DFT results

With r2SCAN, we obtain for an O atom (bonded to 4 In; 3.60 Å from the defect) at an O vacancy (charge 0; the missing O was bonded to 3 In; nearest metals In at 1.5 Å, In at 1.9 Å, In at 2.7 Å, In at 2.8 Å and Zn at 2.9 Å) in a-In-Zn-O (cation ratio In:Zn = 5:1) (remark: not checked against measurements; a learned potential made the glass; with the core hole its sign may differ) an initial-state O 1s core-level binding energy shift relative to the O average in the defect-free film of 0.10 eV and an initial-state O 1s core-level shift (CLS) from the same atom's binding energy in the pristine structure of -0.03 eV. Calculations on an O atom (bonded to 2 In and 2 Ga; 2.91 Å from the defect) at interstitial H (charge +1; as a hydroxyl; nearest metals In at 2.5 Å, In at 2.6 Å, In at 2.8 Å, Ga at 2.9 Å and In at 3.0 Å) in a-In-Ga-O (cation ratio In:Ga = 2:1) with r2SCAN (remark: not checked against measurements; a learned potential made the glass; includes a lasting rearrangement of the glass; without the cell's charged background, about 0.2 eV higher per unit of positive charge; with the core hole its sign may differ) yield an initial-state O 1s core-level binding energy shift relative to the O average in the defect-free film of 0.46 eV and an initial-state O 1s core-level shift (CLS) from the same atom's binding energy in the pristine structure of 0.07 eV. With r2SCAN, we obtain for an O atom (bonded to 2 In and 1 Ga; 2.46 Å from the defect) at interstitial H (charge -1; as H on metal; nearest metals In at 1.8 Å, Ga at 1.9 Å, Ga at 2.6 Å, In at 2.7 Å and Ga at 3.2 Å) in a-In-Ga-O (cation ratio In:Ga = 1:2) (remark: not checked against measurements; a learned potential made the glass; usually not the lowest form at this charge; without the cell's charged background, about 0.2 eV higher per unit of positive charge; with the core hole its sign may differ) an initial-state O 1s core-level binding energy shift relative to the O average in the defect-free film of 0.02 eV and an initial-state O 1s core-level shift (CLS) from the same atom's binding energy in the pristine structure of 0.07 eV.